1. scheelite-type lead molybdate, substitutional lanthanum on the lead site (La_Pb): the study of a defect in DD-RSH-CAM (with r²SCAN's lattice and size correction) DD-RSH-CAM donor transition level below the conduction band minimum 0.97 eV, depth of the deepest CTL from the closest band edge (DD-RSH-CAM functional) 0.97 eV